Zr3CoNiPdAl3 (P-6, No. 174) / DFT-r2SCAN / slope of ln(magnetic moment) vs. ln(volume) 5.26 / B 145 GPa
LaSeCl (Pnma, No. 62) / r²SCAN+rVV10 / single-crystal elastic constant C44 31.5 GPa / single-crystal elastic constant C55 33.9 GPa / single-crystal elastic constant C66 46.7 GPa